Calculated properties

[r²SCAN] tetragonal BaPdAuGa2 (P4/nmm, tetragonal): N(EF) including spin-orbit coupling = 0.57 per eV per atom
[r²SCAN] hexagonal ordered NiSn0.5Ge0.5 (P-6m2, hexagonal): ρ × λ (worst axis) = 16.2 ×10⁻¹⁶ Ω m²